{"compound": "Ag3PTe4", "space_group": "Pmn21", "method": "a search for surface states (r2SCAN+rVV10)", "remark": "a narrow gap among heavy atoms, without spin-orbit coupling", "computed extent of unoccupied surface states into the band gap [eV]": 0.00, "computed in-gap extent of occupied surface states above the bulk VBM [eV]": 0.00, "computed energy range of the band gap covered by surface states [eV]": 0.00}
{"compound": "ZnInGaP4H4", "space_group": "I-4", "method": "a search for surface states (r2SCAN)", "computed extent of unoccupied surface states into the band gap [eV]": 0.00, "computed in-gap extent of occupied surface states above the bulk VBM [eV]": 0.08, "computed energy range of the band gap covered by surface states [eV]": 0.08}
{"compound": "Mg4InPTe4", "space_group": "Cmc21", "method": "a search for surface states (r2SCAN)", "remark": "may differ on a face or cut of like energy", "computed extent of unoccupied surface states into the band gap [eV]": 0.00, "computed in-gap extent of occupied surface states above the bulk VBM [eV]": 0.00, "computed energy range of the band gap covered by surface states [eV]": 0.00}
{"compound": "beryllium carbide (Be2C)", "space_group": "Fm-3m", "method": "a search for surface states (r2SCAN)", "computed extent of unoccupied surface states into the band gap [eV]": 0.00, "computed in-gap extent of occupied surface states above the bulk VBM [eV]": 0.00, "computed energy range of the band gap covered by surface states [eV]": 0.00}